Computed values

Task: estimate the r2SCAN+rVV10 result for rhombohedral BaTl2Se2 (R-3m).
Answer: energy of formation -1.21 eV per atom

Task: estimate the r2SCAN+rVV10 shifted to the HSE06 gap result for orthorhombic PbH4Se (Cmcm).
Answer: refractive index at long wavelengths 2.47, electronic permittivity 6.09, refractive index at 589 nm 2.82, birefringence at long wavelengths 0.666, birefringence at 589 nm 1.158 and Abbe number 3.9

Q: What does r²SCAN give for HfAu2Zn (P63/mmc)?
A: The quadrupole coupling size (Zn) is 26.3 MHz and the highest NQR line (Zn) is 7.89 MHz.

Task: estimate the r²SCAN result for trigonal Ca6N3H2Br (P-3m1).
Answer: field gradient Vzz (H) 0.014 ×10²¹ V/m², field gradient's asymmetry (H) 0.00, quadrupole coupling size (H) 0.0010 MHz, highest NQR line (H) 0.0007 MHz, field gradient Vzz (Br) 12.1 ×10²¹ V/m² and field gradient's asymmetry (Br) 0.00

Q: What does r²SCAN give for hexagonal Pt5La (P6/mmm)?
A: The bulk modulus is 195 GPa.

Task: estimate the r²SCAN result for K2IrH2F8 (P21/c).
Answer: electrons per atom (filled shells, F 2p) 5.6 and band centre from the valence band top (filled shells, F 2p) -4.51 eV

Task: estimate the r²SCAN result for monoclinic HfCd2Na3O6 (C2/m).
Answer: calculated whole band gap of the insulating spin 3.28 eV

Task: estimate the r²SCAN result for monoclinic VCuO3 (Cm).
Answer: electrons per atom (filled shells, Cu 3d) 9.6, band centre from the valence band top (filled shells, Cu 3d) -1.03 eV, electrons per atom (filled shells, V 3d) 3.0, band centre from the valence band top (filled shells, V 3d) -4.80 eV, electrons per atom (filled shells, O 2p) 4.9 and band centre from the valence band top (filled shells, O 2p) -4.85 eV